We ran PBEsol on W replacing Ti at the Si-terminated 3C-SiC(111)/C54 TiSi₂(001) coincidence interface (one solute atom per 0.59 nm², matched at 3:7 surface cells, rotated by 10.7°, SiC strained by 1.6% and 1%, with a the shortest axis and c the longest) (remark: not checked against measurements; an idealized interface, with no sites tried inside the SiC) and found that its ΔE_seg for the lowest-energy segregation site, bulk TiSi₂ substitutional reference (negative = attractive) is 0.05 eV. When S substituting for Ti at the coincidence interface of C54 TiSi₂(001) with N-terminated wurtzite AlN(0001̄) (substituting for Ti 1.8 Å from the interface plane, one solute atom per 0.79 nm², matched at 4:9 surface cells, rotated by 0.1°, AlN strained by 2.5% and 1.9%, with a the shortest axis and c the longest) is calculated with r2SCAN (remark: not checked against measurements; an idealized interface, with no sites tried inside the AlN; the solute relaxes over 1 Å off that site), the energy change on moving the solute from a substitutional site in bulk TiSi₂ to the segregation site is -2.04 eV. We ran r2SCAN on the Zn_Ti substitutional defect at the (113) twin boundary in C54-type TiSi₂ (substituting on the most open Ti site, one solute atom per 0.72 nm², with a the shortest axis and c the longest) (remark: not checked against measurements) and found that its energy change on moving the solute from a substitutional site in bulk TiSi₂ to the segregation site is -1.03 eV.